Simulation summary

## Sn$_2$TaS$_2$Se$_4$ (space group No. 12)
rev-vdW-DF2 results
V/N: 24.4 A^3/atom

## Pt3Cu2Al3 (space group P4mm), Co substituting for Cu (next to 8 Al and 4 Pt), 1 in 8
DFT-r2SCAN results
electronic density of states near the Fermi level (within about 0.4 eV): 0.364 states/eV per atom

## Cs$_2$Sb$_2$Al$_2$O$_7$ (space group No. 164), substitutional Ba impurity at the Cs site, 1 in 6
r2SCAN+rVV10 results
energy of substitution: -0.35 eV

## ordered GeMgSe$_{0.5}$STe$_{0.5}$ (space group No. 8)
DFT-HSE06 results
V/N: 21.9 A^3/atom

## ordered Mg$_{0.5}$Cd$_{0.25}$Zn$_{0.25}$Se (space group No. 156)
DFT-r2SCAN results
calculated widest gap in the density of states around E$_F$: 1.833 eV
calculated electronic gap between occupied and empty levels: 1.833 eV

## SnIn$_2$O$_5$ (001) surface (space group No. 63), 15.7 Å film
DFT-PBEsol results
surface energy: 1.11 J/m²

## ScYO$_2$ (space group No. 166), neutral Sc vacancy defect, 28-atom cell, from the pure elements
MACE-MPA-0 (machine-learned potential) results
defect formation energy: 1.02 eV

## Ag$_2$CuO (space group No. 12)
DFT-PBEsol results
V/N: 13.3 A^3/atom

## Nb2Ru3Ni3Al4 (space group P1), neutral Ru-on-Ni antisite (site 2 of 3), 36-atom cell, from the pure elements
DFT-HSE06 results
remark: doubtful: it includes the strain energy of another functional's geometry
defect formation energy: -0.80 eV

## ordered Mo$_{0.5}$W$_{0.5}$Se$_3$ (space group No. 38)
DFT-HSE06 results
electronic density of states near the Fermi level (within about 0.4 eV): 0.335 states/eV per atom

## ordered ZnS$_{0.5}$Se$_{0.25}$Te$_{0.25}$ (space group No. 82), substitutional Sb impurity at the Se site, 1 in 5
DFT (LDA) results
total spin magnetic moment of the cell: 0.930 μ_B
max. atomic spin moment m$_s$: 0.174 μ_B

## TiZrGe (space group No. 139)
DFT-r2SCAN results
electronic density of states near the Fermi level (within about 0.4 eV): 0.931 states/eV per atom